First-principles data

At the rev-vdW-DF2 level, a 6-atom Au cluster on Si(111), with one CH3 on each top Si atom (lowest form found, unreacted with the surface) (remark: the same calculation in r2SCAN+rVV10 missed its lab check) shows an energy per atom relative to the bulk metal of 1.28 eV, a binding energy per atom against free atoms (positive if bound) of 2.09 eV, an energy to split into adsorbed clusters of 4 and 2 atoms of 2.31 eV and an energy to split into adsorbed clusters of 3 and 3 atoms of 3.22 eV.
According to rev-vdW-DF2, Pt ad-cluster of 6 atoms on a freestanding MoS<sub>2</sub> sheet one layer thick, lacking one in 16 of its top S atoms (lowest total energy among the structures sampled, no cluster-surface reaction) (remark: the same calculation in r2SCAN+rVV10 missed its lab check) has an energy per atom relative to the bulk metal of 1.33 eV.